{"formula": "Pt₂BaGe₂", "sg": "#15", "xc": "r²SCAN", "avg. Bader charge (Ba) [e]": 1.37, "avg. Bader charge (Pt) [e]": -1.03, "avg. Bader charge (Ge) [e]": 0.34}
{"formula": "Y3Rh2Ga4", "sg": "C2/m", "xc": "r²SCAN", "CIELAB lightness L*": 78, "CIELAB a*": 3, "CIE b*": 6, "C*_ab": 6}
{"formula": "Gd₃NCl₆", "sg": "#2", "xc": "r²SCAN", "splitting between the top valence band and the next same-spin band [eV]": 0.00}
{"formula": "Pt₂DySi₂", "sg": "#139", "xc": "r²SCAN", "enthalpy of formation [eV per atom]": -1.10}
{"formula": "Pb₂B₅O₉I", "sg": "#34", "xc": "r²SCAN", "O 2p orbital occupancy per atom": 4.9, "mean energy of the filled oxygen 2p states measured from the valence band edge [eV]": -3.76, "I 5p orbital occupancy per atom": 5.2, "mean energy of the filled iodine 5p states measured from the valence band edge [eV]": -1.39}
{"formula": "Sn₂MnSbTe₅", "sg": "#36", "case": "tin-119 Mössbauer spectra", "xc": "r2SCAN+rVV10", "mean IS (vs. CaSnO₃ or SnO₂) [mm/s]": 3.36}
{"formula": "Sn₃Hg₂S₈", "sg": "#12", "xc": "r2SCAN+rVV10", "hole DOS mass m_dh [m_e]": 1.8, "effective density of states at the valence band edge at 300 K [cm^-3]": 5.9e+19, "energy separation ΔE to the next valence band [eV]": 0.12}
{"formula": "CeNi2", "sg": "Fd-3m", "xc": "r²SCAN", "Bader volume averaged over Ce sites [Å3]": 18.1, "Bader volume averaged over Ni sites [Å3]": 13.5}
{"formula": "SrNiRhGa2", "sg": "I-4m2", "xc": "r²SCAN", "principal component of the electric field gradient at the strontium site [×10²¹ V/m²]": -6.80, "η_Q(Sr)": 0.00, "magnitude of the Sr quadrupole coupling constant [MHz]": 50.2, "max. NQR freq. (Sr) [MHz]": 8.36, "principal component of the electric field gradient at the nickel site [×10²¹ V/m²]": -1.04, "η_Q(Ni)": 0.00}
{"formula": "HfSc₈", "sg": "#139", "xc": "r²SCAN", "cell volume per atom [Å³/atom]": 24.7}
{"formula": "Cr₂K₂O₇", "sg": "#15", "xc": "r²SCAN", "conduction-band density-of-states effective mass [m_e]": 14, "N_c at 300 K [cm^-3]": 1.4e+21, "energy distance from the lowest conduction band to the next [eV]": 0.00, "m_h* [m_e]": 16, "hole DOS mass m_dh [m_e]": 17, "effective density of states at the valence band edge at 300 K [cm^-3]": 1.8e+21}
{"formula": "Sn₄SbTe₂Se", "sg": "#10", "xc": "r2SCAN+rVV10", "enthalpy of formation [eV per atom]": -0.22}
{"formula": "Ni6GaAl5", "sg": "Cmmm", "xc": "r²SCAN", "remark": "metallic, and in good metals electrons carry most of the heat", "B/G": 2.25, "longitudinal speed of sound [km/s]": 6.56, "v_t [km/s]": 3.46, "average sound speed v_avg [km/s]": 3.87, "Θ_D [K]": 507, "κ_L,min [W/mK]": 1.5}
{"formula": "V₄CrCuO₁₂", "sg": "#5", "xc": "r2SCAN+U", "C46 [GPa]": -3.7}
{"formula": "PuYBr₅", "sg": "#11", "xc": "r2SCAN+rVV10", "Bader volume averaged over Y sites [Å3]": 15.5, "Bader volume averaged over Pu sites [Å3]": 22.7, "Bader volume averaged over Br sites [Å3]": 33.8}
{"formula": "K3Sc3HfSe8", "sg": "R-3m", "xc": "r2SCAN+rVV10", "principal component of the electric field gradient at the potassium site [×10²¹ V/m²]": -2.02, "η_Q(K)": 0.48, "magnitude of the K quadrupole coupling constant [MHz]": 2.95, "max. NQR freq. (K) [MHz]": 1.53, "principal component of the electric field gradient at the scandium site [×10²¹ V/m²]": -0.31, "η_Q(Sc)": 0.52}
{"formula": "Sn₅Pd", "sg": "#140", "xc": "r²SCAN", "cell volume per atom [Å³/atom]": 25.5}
{"formula": "FeHC₅O₄", "sg": "#12", "xc": "r²SCAN", "reflectance (λ = 450 nm) [%]": 13, "reflectance (λ = 550 nm) [%]": 13, "reflectance (λ = 633 nm) [%]": 11, "reflectance (λ = 650 nm) [%]": 11}
{"formula": "Rb5Au2Te", "sg": "I4/mcm", "xc": "r²SCAN", "enthalpy of formation [eV per atom]": -0.61}
{"formula": "BiAg₂KCl₆", "sg": "#146", "xc": "r2SCAN+rVV10", "magnitude of the Bi quadrupole coupling constant [MHz]": 22.2, "max. NQR freq. (Bi) [MHz]": 3.70}
{"formula": "RbLi2CeBr6", "sg": "R-3", "xc": "r2SCAN+U", "principal component of the electric field gradient at the rubidium site [×10²¹ V/m²]": -3.28, "η_Q(Rb)": 0.00, "magnitude of the Rb quadrupole coupling constant [MHz]": 10.6, "max. NQR freq. (Rb) [MHz]": 5.30, "principal component of the electric field gradient at the lithium site [×10²¹ V/m²]": 0.00, "principal component of the electric field gradient at the bromine site [×10²¹ V/m²]": 3.40}
{"formula": "YZrCu", "sg": "Cmcm", "xc": "r²SCAN", "CIELAB lightness L*": 80, "CIELAB a*": 1, "CIE b*": 2, "C*_ab": 2}
{"formula": "GaIrNb₆", "sg": "#200", "xc": "r²SCAN", "avg. Bader charge (Nb) [e]": 0.52, "avg. Bader charge (Ir) [e]": -2.20, "avg. Bader charge (Ga) [e]": -0.94}
{"formula": "Pd6SnB2", "sg": "C2/m", "xc": "r²SCAN", "reflectance (λ = 450 nm) [%]": 48, "reflectance (λ = 550 nm) [%]": 49, "reflectance (λ = 633 nm) [%]": 52, "reflectance (λ = 650 nm) [%]": 53}
{"formula": "AgCs₂Sb", "sg": "#63", "xc": "r2SCAN+rVV10 shifted to the HSE06 gap", "refractive index along the a axis at 589 nm": 2.73, "real part of the refractive index for E ∥ b at 589 nm": 3.75, "index of refraction along c at a wavelength of 589 nm": 3.47}
{"formula": "PtSc7Cl12", "sg": "R-3", "xc": "r²SCAN", "shortest Pt–Sc distance [angstrom]": 2.52, "shortest Sc–Cl distance [angstrom]": 2.58}
{"formula": "Nb5CuSn3", "sg": "P63/mcm", "xc": "r²SCAN", "ε_1 at 633 nm": 2.0, "ε″(633 nm)": 20}
{"formula": "BaYAgF6", "sg": "P-31c", "xc": "r²SCAN", "shear modulus μ [GPa]": 10.8, "Young's modulus [GPa]": 30.2, "Poisson ratio": 0.39, "calculated density [g/cm3]": 4.27, "B [GPa]": 45.4, "A_U": 3.0}
{"formula": "ScMnKS₃", "sg": "#63", "xc": "r²SCAN", "mean Mn spin magnetic moment including the spin polarization it induces [μB]": 4.83}
{"formula": "BiBa", "sg": "#12", "xc": "r2SCAN+rVV10", "solar-weighted absorptance of an optically thick sample [%]": 64, "VLT (10 nm film) [%]": 38, "spectral width of the hyperbolic regime [eV]": 0.02, "mean imaginary part of the interband dielectric function from 800 to 2500 nm": 5.0}
{"formula": "KBeCrO3", "sg": "P21/m", "xc": "r2SCAN+U", "splitting between the top valence band and the next same-spin band [eV]": 0.01}
{"formula": "Na₂LuC₂O₆F", "sg": "#15", "xc": "r2SCAN + SOC", "energy separation of the spin-split valence bands [meV]": 0.00, "valence-band spin-splitting constant [eV Å]": 0.00, "conduction band spin-splitting energy [meV]": 0.00, "conduction band spin splitting parameter α_c [eV Å]": 0.00}